First-principles data

formula	space group	case	method	remark	result
bare cubic TaN(100), distorted	-	F atom (bonded to B) of intact adsorbed BF3, coverage 0.65 per nm²	r2SCAN ΔSCF on r2SCAN+rVV10 geometries	not checked against measurements; the thin slab distorts; the surface is metastable, as it has a lower form; the slab is probably too thin, so it may be 0.4 eV off	BE(F 1s) + Φ(adsorbate-free surface) − BE(F 1s, F bonded to B in BF3 gas) -4.34 eV; F 1s BE shift, initial-state part (adsorbate-free surface WF added, reference: F bonded to B in gas-phase BF3) -1.90 eV; F 1s BE shift due to final-state effects, referenced to F bound to B in BF3 vapor (WF of the adsorbate-free surface added to the BE) -2.44 eV
monoclinic hafnium(IV) oxide	P2_1/c	F_i–Ba_Hf center, charge -1, on the O site with 3 Hf at 2.04 to 2.14 Å, atom: F with 3 Hf at 2.15 to 2.67 Å, 6 O at 2.26 to 2.75 Å and 1 Ba at 2.42 Å, part of the defect	HSE06 ΔSCF on r2SCAN geometries	such values missed their lab check, which had only other elements	F 1s binding energy minus that of fluorine substituting for oxygen in charge state +1 -1.22 eV